Relaxed structures from a DFT study of Rh on Si's site at the perfect 60° dislocation in Si (Fd-3m)

They can include metastable forms and reference structures, such as a clean host or a free molecule. Learned potentials proposed many of the starting structures, and made any amorphous part.

The defect in the dipole's cell (RhSi575, charge -1), relaxed in r2SCAN:
576
Lattice="18.2425 -18.9558 -1.0481 21.6862 18.9558 0.6063 0 0 15.3992" pbc="T T T"
Si 23.823 -0.417 -0.154
Si 17.63 -2.762 -0.058
Si 25.956 0.422 -0.141
Si 19.811 -16.2 0.001
Si 15.436 -15.435 0.042
Si 22.099 -15.402 0.017
Si 15.48 -3.599 0.006
Si 22.107 -3.567 -0.026
Si 24.314 -2.749 -0.003
Si 15.619 -13.085 0.121
Si 22.268 -13.033 0.067
Si 17.828 -12.255 0.08
Si 24.544 -12.27 0.111
Si 17.882 -9.895 0.101
Si 24.592 -9.875 0.11
Si 20.094 -9.09 0.08
Si 13.496 -6.838 0.139
Si 20.045 -6.727 0.051
Si 26.844 -6.645 0.129
Si 15.638 -5.953 0.084
Si 22.257 -5.931 0.053
Si 11.297 -3.182 0.14
Si 13.531 -9.157 0.167
Si 26.849 -9.072 0.171
Si 29.095 -5.748 0.195
Si 29.095 -3.291 0.153
Si 11.331 -9.893 0.331
Si 10.893 -0.933 0.329
Si 31.535 -2.62 0.357
Si 9.126 -6.151 0.471
Si 38.786 -0.425 0.505
Si 32.225 -0.31 0.457
Si 34.494 0.4 0.519
Si 6.911 -6.796 0.59
Si 9.143 -3.864 0.58
Si 4.989 -2.746 0.749
Si 34.887 2.744 0.687
Si 30.756 3.815 0.877
Si 33.006 6.755 0.868
Si 5.432 -0.411 0.964
Si 7.708 0.31 1.036
Si 1.137 0.412 0.966
Si 30.792 6.105 0.98
Si 8.398 2.619 1.132
Si 28.598 9.852 1.119
Si 10.845 3.29 1.344
Si 10.842 5.744 1.298
Si 26.477 6.733 1.259
Si 13.088 9.062 1.319
Si 26.416 9.071 1.263
Si 24.304 13.063 1.337
Si 29.056 0.853 1.36
Si 28.613 3.106 1.372
Si 17.683 5.911 1.434
Si 24.31 5.921 1.388
Si 13.097 6.635 1.363
Si 19.896 6.706 1.429
Si 19.841 9.07 1.398
Si 15.345 9.863 1.376
Si 22.053 9.873 1.369
Si 22.097 12.233 1.389
Si 15.388 12.259 1.374
Si 17.663 13.021 1.411
Si 24.456 15.416 1.411
Si 15.631 2.725 1.498
Si 22.324 2.742 1.546
Si 17.841 3.545 1.517
Si 24.477 3.573 1.484
Si 17.826 15.391 1.459
Si 20.113 16.187 1.47
Si 13.979 -0.458 1.675
Si 20.537 -0.416 1.74
Si 16.118 0.387 1.667
Si 27.152 -0.317 1.834
Si 22.712 0.399 1.753
Si 16.494 -16.235 1.947
Si 18.737 -15.401 1.933
Si 18.758 -3.57 1.884
Si 14.378 -2.809 1.926
Si 20.942 -2.764 1.876
Si 18.919 -13.041 1.994
Si 21.159 -12.241 1.993
Si 21.214 -9.873 2.005
Si 16.791 -9.1 2.032
Si 23.452 -9.085 2.025
Si 16.736 -6.746 2.01
Si 23.416 -6.706 1.991
Si 18.92 -5.931 1.968
Si 25.65 -5.891 2.032
Si 12.365 -3.908 2.044
Si 25.538 -3.509 1.957
Si 27.777 -2.623 2.025
Si 14.569 -12.264 2.058
Si 14.607 -9.927 2.088
Si 27.974 -9.92 2.115
Si 30.228 -6.616 2.142
Si 12.434 -6.19 2.117
Si 32.519 -5.877 2.248
Si 10.233 -9.166 2.294
Si 32.638 -3.489 2.284
Si 34.986 -2.758 2.347
Si 31.214 0.689 2.325
Si 10.228 -6.866 2.358
Si 35.5 -0.427 2.436
Si 5.865 -5.968 2.537
Si 8.125 -2.954 2.54
Si 37.766 0.38 2.452
Si 5.938 -3.64 2.639
Si 31.749 2.938 2.739
Si 33.95 3.613 2.659
Si 10.847 -0.897 2.774
Si 34.051 5.942 2.762
Si 2.183 -0.397 2.892
Si 4.472 0.407 2.931
Si 8.567 -0.671 2.955
Si 4.945 2.744 2.99
Si 29.711 6.823 2.954
Si 29.695 9.126 3.021
Si 7.295 3.465 3.058
Si 7.417 5.857 3.093
Si 27.544 6.045 3.22
Si 9.708 6.599 3.199
Si 11.963 9.904 3.226
Si 25.323 9.904 3.184
Si 25.35 12.238 3.235
Si 12.155 2.625 3.325
Si 14.29 5.877 3.309
Si 16.526 6.69 3.347
Si 23.202 6.722 3.309
Si 16.485 9.071 3.31
Si 23.143 9.075 3.285
Si 18.724 9.858 3.323
Si 18.773 12.227 3.333
Si 21.014 13.027 3.325
Si 25.552 2.794 3.443
Si 14.405 3.494 3.389
Si 21.183 3.554 3.449
Si 27.634 3.728 3.372
Si 21.016 5.913 3.359
Si 21.186 15.389 3.384
Si 23.43 16.221 3.362
Si 12.692 0.305 3.503
Si 19 2.748 3.467
Si 17.224 -0.423 3.638
Si 19.386 0.4 3.635
Si 23.904 -0.395 3.713
Si 26.061 0.481 3.737
Si 22.108 -3.557 3.824
Si 17.637 -2.767 3.799
Si 19.803 -16.198 3.852
Si 15.462 -15.434 3.892
Si 22.091 -15.396 3.866
Si 22.265 -13.03 3.917
Si 17.835 -12.254 3.93
Si 20.097 -9.087 3.929
Si 20.048 -6.722 3.899
Si 15.64 -5.957 3.94
Si 22.261 -5.925 3.902
Si 15.49 -3.602 3.852
Si 11.223 -2.998 3.853
Si 24.322 -2.742 3.852
Si 15.625 -13.079 3.964
Si 24.54 -12.268 3.959
Si 17.885 -9.893 3.95
Si 24.59 -9.876 3.959
Si 13.541 -9.183 4.046
Si 26.847 -9.077 4.021
Si 13.511 -6.872 4.044
Si 26.838 -6.652 3.979
Si 29.091 -5.764 4.043
Si 29.08 -3.315 3.998
Si 11.335 -9.906 4.186
Si 31.511 -2.645 4.2
Si 32.093 -0.317 4.247
Si 9.137 -6.096 4.31
Si 34.422 0.404 4.338
Si 6.922 -6.755 4.433
Si 9.137 -3.797 4.406
Si 38.8 -0.43 4.365
Si 34.924 2.733 4.549
Si 5.013 -2.747 4.611
Si 30.802 3.784 4.744
Si 33.012 6.741 4.723
Si 1.128 0.415 4.814
Si 30.798 6.083 4.841
Si 5.53 -0.422 4.852
Si 7.877 0.289 4.971
Si 8.43 2.626 4.992
Si 28.599 9.893 4.967
Si 26.421 6.87 5.101
Si 26.391 9.176 5.107
Si 10.859 3.298 5.201
Si 10.849 5.749 5.153
Si 24.298 5.944 5.237
Si 13.101 6.637 5.215
Si 13.09 9.062 5.17
Si 19.841 9.07 5.249
Si 15.347 9.86 5.228
Si 22.054 9.874 5.219
Si 22.099 12.235 5.24
Si 15.393 12.254 5.227
Si 24.311 13.057 5.186
Si 28.722 2.974 5.291
Si 24.443 3.589 5.349
Si 17.681 5.908 5.287
Si 19.896 6.704 5.282
Si 17.667 13.016 5.263
Si 17.832 15.383 5.312
Si 24.472 15.413 5.267
Si 20.115 16.184 5.321
Si 15.624 2.727 5.35
Si 22.299 2.755 5.396
Si 17.842 3.541 5.376
Si 13.848 -0.5 5.5
Si 16.016 0.378 5.506
Si 20.547 -0.413 5.575
Si 22.706 0.412 5.577
Si 18.763 -3.571 5.739
Si 20.945 -2.761 5.729
Si 27.239 -0.319 5.712
Si 16.492 -16.233 5.81
Si 18.738 -15.404 5.792
Si 18.918 -13.043 5.849
Si 21.159 -12.242 5.847
Si 23.415 -6.705 5.842
Si 18.93 -5.93 5.82
Si 12.294 -3.735 5.808
Si 25.54 -3.507 5.809
Si 14.382 -2.809 5.764
Si 14.59 -12.275 5.914
Si 14.628 -9.949 5.948
Si 21.213 -9.873 5.857
Si 16.799 -9.095 5.883
Si 23.452 -9.086 5.876
Si 16.747 -6.741 5.861
Si 12.388 -6.06 5.933
Si 25.65 -5.89 5.884
Si 27.787 -2.637 5.876
Si 27.974 -9.917 5.966
Si 30.229 -6.614 5.995
Si 10.24 -9.141 6.133
Si 32.519 -5.873 6.097
Si 32.639 -3.483 6.133
Si 10.222 -6.839 6.197
Si 34.986 -2.758 6.192
Si 31.37 0.656 6.237
Si 35.466 -0.421 6.261
Si 37.75 0.382 6.29
Si 5.881 -5.95 6.393
Si 8.187 -2.947 6.415
Si 29.09 0.89 6.404
Si 5.982 -3.622 6.503
Si 34.004 3.624 6.519
Si 31.82 2.943 6.605
Si 34.071 5.951 6.618
Si 2.164 -0.399 6.725
Si 4.433 0.415 6.743
Si 4.942 2.747 6.832
Si 29.711 6.855 6.791
Si 8.77 -0.723 6.912
Si 7.293 3.479 6.899
Si 7.416 5.865 6.939
Si 29.701 9.155 6.859
Si 27.503 6.188 7.018
Si 9.707 6.604 7.049
Si 27.573 3.907 7.062
Si 23.145 9.085 7.14
Si 11.964 9.906 7.076
Si 25.321 9.93 7.061
Si 25.359 12.261 7.099
Si 12.156 2.595 7.183
Si 14.4 3.485 7.243
Si 14.288 5.87 7.162
Si 21.022 5.916 7.215
Si 16.524 6.687 7.199
Si 23.205 6.731 7.168
Si 16.484 9.067 7.162
Si 18.723 9.856 7.175
Si 18.772 12.224 7.186
Si 21.012 13.024 7.177
Si 21.18 15.385 7.235
Si 23.419 16.216 7.207
Si 19.017 2.752 7.327
Si 25.569 2.806 7.271
Si 21.206 3.558 7.323
Si 12.756 0.281 7.428
Si 17.228 -0.415 7.457
Si 23.83 -0.394 7.54
Si 19.405 0.403 7.473
Si 25.967 0.454 7.542
Si 17.632 -2.758 7.644
Si 19.812 -16.203 7.706
Si 22.099 -15.403 7.72
Si 15.482 -3.594 7.708
Si 22.111 -3.555 7.675
Si 24.319 -2.732 7.699
Si 15.46 -15.435 7.764
Si 15.627 -13.084 7.828
Si 22.268 -13.034 7.769
Si 17.834 -12.252 7.784
Si 24.544 -12.271 7.812
Si 17.885 -9.892 7.804
Si 24.592 -9.875 7.811
Si 20.097 -9.085 7.782
Si 13.502 -6.829 7.839
Si 20.049 -6.721 7.753
Si 26.843 -6.646 7.83
Si 15.643 -5.947 7.785
Si 22.261 -5.922 7.754
Si 11.3 -3.174 7.84
Si 13.54 -9.147 7.866
Si 26.849 -9.073 7.872
Si 29.096 -5.754 7.895
Si 29.096 -3.299 7.854
Si 11.341 -9.876 8.029
Si 10.893 -0.926 8.03
Si 31.535 -2.628 8.056
Si 9.13 -6.138 8.173
Si 38.787 -0.426 8.217
Si 32.212 -0.315 8.166
Si 34.489 0.397 8.22
Si 6.912 -6.772 8.288
Si 9.145 -3.853 8.28
Si 4.989 -2.747 8.449
Si 34.921 2.734 8.429
Si 30.809 3.847 8.553
Si 33.022 6.774 8.563
Si 5.432 -0.411 8.664
Si 7.707 0.309 8.735
Si 1.139 0.408 8.672
Si 30.808 6.136 8.677
Si 29.039 0.961 8.847
Si 8.397 2.619 8.832
Si 28.596 9.882 8.818
Si 28.635 3.22 8.955
Si 10.843 3.29 9.043
Si 10.842 5.744 8.998
Si 26.432 6.855 8.983
Si 13.089 9.061 9.02
Si 26.394 9.162 8.976
Si 24.305 13.062 9.045
Si 17.685 5.913 9.137
Si 24.309 5.94 9.091
Si 13.097 6.634 9.063
Si 19.897 6.708 9.135
Si 19.841 9.071 9.101
Si 15.346 9.861 9.078
Si 22.053 9.875 9.074
Si 22.097 12.235 9.092
Si 15.39 12.257 9.079
Si 17.666 13.02 9.114
Si 24.457 15.415 9.114
Si 15.632 2.728 9.201
Si 17.841 3.547 9.224
Si 24.53 3.594 9.227
Si 17.828 15.389 9.166
Si 20.115 16.186 9.174
Si 22.365 2.763 9.265
Si 13.98 -0.454 9.378
Si 20.562 -0.402 9.445
Si 16.119 0.39 9.371
Si 27.203 -0.265 9.489
Si 22.744 0.418 9.465
Si 18.742 -15.401 9.642
Si 18.765 -3.562 9.586
Si 14.381 -2.803 9.627
Si 20.951 -2.752 9.579
Si 16.501 -16.237 9.668
Si 18.922 -13.04 9.698
Si 21.162 -12.237 9.695
Si 21.218 -9.868 9.706
Si 16.79 -9.097 9.734
Si 23.457 -9.076 9.726
Si 16.739 -6.743 9.711
Si 23.424 -6.694 9.691
Si 18.924 -5.924 9.67
Si 25.658 -5.873 9.731
Si 12.369 -3.9 9.744
Si 25.555 -3.484 9.656
Si 27.794 -2.588 9.715
Si 14.564 -12.264 9.759
Si 14.605 -9.927 9.789
Si 27.974 -9.92 9.816
Si 30.228 -6.616 9.845
Si 12.441 -6.18 9.817
Si 10.246 -9.144 9.991
Si 32.518 -5.874 9.951
Si 32.632 -3.485 9.992
Si 31.151 0.743 9.975
Si 10.237 -6.849 10.059
Si 34.98 -2.756 10.05
Si 5.865 -5.964 10.243
Si 8.125 -2.952 10.243
Si 35.474 -0.422 10.151
Si 37.751 0.381 10.158
Si 5.938 -3.638 10.342
Si 33.909 3.616 10.366
Si 10.846 -0.896 10.475
Si 31.687 2.975 10.473
Si 34.044 5.941 10.46
Si 2.186 -0.4 10.596
Si 4.475 0.405 10.634
Si 29.727 6.882 10.643
Si 8.567 -0.67 10.656
Si 4.947 2.742 10.692
Si 29.709 9.171 10.713
Si 7.296 3.465 10.759
Si 7.418 5.856 10.793
Si 27.557 6.126 10.87
Si 9.708 6.599 10.9
Si 11.963 9.905 10.926
Si 25.32 9.919 10.922
Si 12.153 2.625 11.024
Si 27.841 3.854 11.016
Si 14.29 5.877 11.01
Si 16.526 6.691 11.049
Si 23.207 6.723 11.021
Si 16.485 9.071 11.012
Si 23.144 9.077 10.991
Si 18.725 9.857 11.026
Si 18.774 12.226 11.036
Si 25.349 12.248 10.955
Si 21.015 13.026 11.028
Si 14.402 3.494 11.089
Si 21.021 5.914 11.065
Si 21.188 15.387 11.087
Si 23.432 16.217 11.068
Si 12.691 0.306 11.204
Si 19.012 2.749 11.169
Si 25.737 2.874 11.17
Si 21.199 3.556 11.157
Si 17.23 -0.424 11.337
Si 19.395 0.401 11.336
Si 23.986 -0.35 11.412
Si 26.166 0.549 11.438
Si 22.13 -3.535 11.523
Si 17.636 -2.769 11.5
Si 19.811 -16.198 11.555
Si 15.435 -15.433 11.596
Si 22.096 -15.395 11.568
Si 22.267 -13.029 11.617
Si 17.83 -12.252 11.63
Si 20.1 -9.08 11.629
Si 20.057 -6.712 11.598
Si 15.634 -5.964 11.64
Si 22.271 -5.908 11.602
Si 15.489 -3.606 11.552
Si 11.222 -2.997 11.554
Si 24.348 -2.71 11.553
Si 15.618 -13.078 11.665
Si 24.542 -12.266 11.659
Si 17.886 -9.89 11.65
Si 24.592 -9.873 11.658
Si 13.521 -9.201 11.746
Si 26.848 -9.072 11.72
Si 13.504 -6.885 11.744
Si 26.84 -6.646 11.678
Si 29.089 -5.755 11.741
Si 29.081 -3.304 11.695
Si 11.312 -9.938 11.881
Si 31.494 -2.623 11.897
Si 31.997 -0.273 11.938
Si 9.137 -6.097 12.013
Si 34.358 0.419 12.036
Si 6.923 -6.757 12.137
Si 9.136 -3.798 12.107
Si 38.796 -0.43 12.064
Si 5.014 -2.749 12.316
Si 34.883 2.745 12.257
Si 30.464 3.717 12.397
Si 32.967 6.699 12.414
Si 1.126 0.417 12.513
Si 30.747 6.017 12.515
Si 5.533 -0.424 12.555
Si 7.878 0.288 12.673
Si 8.431 2.625 12.692
Si 28.603 9.891 12.671
Si 26.463 6.818 12.824
Si 26.409 9.136 12.823
Rh 28.528 2.626 12.862
Si 10.858 3.298 12.902
Si 10.848 5.748 12.853
Si 24.32 5.935 12.94
Si 13.1 6.637 12.914
Si 13.089 9.063 12.87
Si 15.346 9.862 12.928
Si 22.054 9.873 12.924
Si 22.1 12.234 12.943
Si 15.391 12.255 12.928
Si 24.311 13.057 12.903
Si 15.621 2.724 13.047
Si 24.505 3.583 13.045
Si 17.681 5.907 12.987
Si 19.896 6.703 12.984
Si 19.841 9.068 12.951
Si 17.665 13.017 12.963
Si 17.829 15.383 13.013
Si 24.473 15.413 12.976
Si 20.113 16.183 13.021
Si 22.348 2.758 13.086
Si 17.839 3.539 13.07
Si 13.847 -0.504 13.198
Si 16.014 0.375 13.203
Si 20.57 -0.409 13.268
Si 22.737 0.413 13.27
Si 18.768 -3.569 13.436
Si 20.951 -2.758 13.426
Si 16.486 -16.232 13.501
Si 18.733 -15.403 13.487
Si 18.917 -13.042 13.546
Si 21.158 -12.24 13.544
Si 23.421 -6.7 13.541
Si 18.93 -5.929 13.519
Si 12.291 -3.743 13.507
Si 25.558 -3.492 13.508
Si 14.378 -2.815 13.463
Si 27.299 -0.267 13.451
Si 14.574 -12.276 13.611
Si 14.62 -9.952 13.646
Si 21.214 -9.871 13.555
Si 16.793 -9.097 13.582
Si 23.454 -9.082 13.574
Si 16.746 -6.742 13.56
Si 12.382 -6.071 13.633
Si 25.655 -5.879 13.583
Si 27.802 -2.607 13.573
Si 27.975 -9.915 13.664
Si 30.227 -6.608 13.693
Si 10.229 -9.163 13.831
Si 32.515 -5.863 13.793
Si 32.631 -3.47 13.827
Si 10.217 -6.857 13.896
Si 34.979 -2.751 13.888
Si 35.444 -0.412 13.945
Si 37.735 0.384 13.981
Si 31.32 0.69 13.967
Si 5.883 -5.959 14.099
Si 8.186 -2.951 14.116
Si 5.982 -3.629 14.207
Si 31.668 2.99 14.242
Si 33.898 3.636 14.198
Si 34.052 5.95 14.312
Si 2.164 -0.396 14.423
Si 4.434 0.417 14.442
Si 29.072 0.923 14.383
Si 4.946 2.748 14.532
Si 29.703 6.818 14.479
Si 8.769 -0.727 14.614
Si 7.296 3.48 14.599
Si 7.417 5.867 14.638
Si 29.693 9.121 14.558
Si 27.717 3.646 14.716
Si 27.557 5.978 14.692
Si 9.708 6.606 14.748
Si 23.15 9.077 14.839
Si 11.963 9.911 14.775
Si 25.337 9.898 14.77
Si 25.366 12.238 14.806
Si 12.155 2.592 14.882
Si 14.398 3.483 14.941
Si 14.286 5.869 14.861
Si 21.027 5.911 14.912
Si 16.522 6.686 14.897
Si 23.214 6.723 14.864
Si 16.482 9.066 14.86
Si 18.721 9.855 14.874
Si 18.77 12.224 14.885
Si 21.01 13.023 14.876
Si 21.179 15.384 14.933
Si 23.417 16.221 14.907
Si 19.015 2.748 15.014
Si 25.6 2.771 14.979
Si 21.205 3.551 14.998
Si 12.755 0.277 15.126
Si 17.227 -0.419 15.15
Si 19.405 0.399 15.161
